DFT results

r2SCAN+rVV10 run on LiEuPSe4 (Ama2) finished: electrons per atom (filled shells, Eu 5d) = 1.4, electrons per atom (filled shells, Eu 4f) = 6.9, band centre from the valence band top (filled shells, Eu 4f) = -0.10 eV, electrons per atom (filled shells, P 3p) = 2.9, electrons per atom (filled shells, Se 4p) = 4.5, band centre from the valence band top (filled shells, Se 4p) = -3.57 eV
DFT-r2SCAN run on Pt2Au3 (R-3m) finished: formation energy = 0.03 eV per atom
DFT-r2SCAN run on Cu2RhSn (P4/mmm) finished: field gradient Vzz (Sn) = 8.85 ×10²¹ V/m², field gradient's asymmetry (Sn) = 0.00
r2SCAN shifted to the HSE06 gap run on laurionite-type Pb(OH)Br finished: refractive index at long wavelengths = 2.14, electronic permittivity = 4.60, refractive index at 589 nm = 2.23, birefringence at long wavelengths = 0.070, birefringence at 589 nm = 0.087, Abbe number = 18
DFT-r2SCAN run on SrCa2YAu4 (R-3m) finished: formation energy = -0.82 eV per atom
DFT-r2SCAN run on Fe6CoNi (R-3m) finished: unscreened plasma energy of free electrons = 6.09 eV, lowest plasmon = 7.05 eV, plasmonic quality −ε1/ε2 at 633 nm = 0.14, sunlight absorbed by an opaque piece = 35 %, daylight through a 10 nm film = 20 %, width of hyperbolic range = 0.00 eV
DFT-r2SCAN run on SrZn2In3 (C2/m) finished: states at the Fermi level = 0.33 per eV per atom
DFT-r2SCAN run on Y2RuSn2 (Ibam) finished: absorption of a small sphere in water (400 to 700 nm) = 16 μm²/μm³, absorption of a small sphere in water (700 to 1350 nm) = 6.5 μm²/μm³
DFT-HSE06 run on FeF2 (C2/m) finished: sizes of the largest moments within atomic spheres (Fe) = 3.45 μB [expt.: FeF2 (P42/mnm): ordered moment = 4 μB (for Fe, 23 K)]
DFT-r2SCAN run on Zr2Nb4Ge3C3 (C2/c) finished: volume = 15.0 Å³ per atom
DFT-r2SCAN run on Hf2Zn3In3 (Pmmm) finished: bulk modulus = 102 GPa
DFT-r2SCAN run on Ba3Sb2(PO4)4 (C2/c) finished: computed band gap = 4.58 eV
DFT-r2SCAN run on PuPt2In7 (I4/mmm) finished: states at Fermi level with spin-orbit coupling = 0.63 per eV per atom
DFT-r2SCAN run on LaRu2RhGa4 (R-3m) finished: nearest neighbours (Rh–Ga) = 2.50 Å, nearest neighbours (Ru–Ga) = 2.56 Å, nearest neighbours (La–Ga) = 3.13 Å
DFT-r2SCAN run on Zr2IrZn (Amm2) finished: electrons per atom (filled shells, Zr 4d) = 3.2, band centre from the Fermi level (filled shells, Zr 4d) = -2.14 eV, electrons per atom (filled shells, Ir 5d) = 8.0, band centre from the Fermi level (filled shells, Ir 5d) = -3.10 eV, electrons per atom (filled shells, Zn 3d) = 9.9, band centre from the Fermi level (filled shells, Zn 3d) = -7.36 eV
DFT-r2SCAN run on NiAsTe (Pmn21) finished: mean interband ε2 from 800 to 2500 nm = 25